- Hf3TiO8 in I-42m, no. 121: DFT-PBE (remark: doubtful: it includes the strain energy of another functional's geometry) E_mix (ref. HfO2 and TiO2, both P42/nmc) -28.79 meV per atom
- HfTi3O8 in I-42m, no. 121: DFT-HSE06 (remark: doubtful: it includes the strain energy of another functional's geometry) E_mix (ref. HfO2 and TiO2, both P42/nmc) -11.26 meV per atom
- HfTiO4 in I41/a, no. 88: DFT-PBE (remark: doubtful: it includes the strain energy of another functional's geometry) E_mix (ref. HfO2 and TiO2, both P42/nmc) -64.97 meV per atom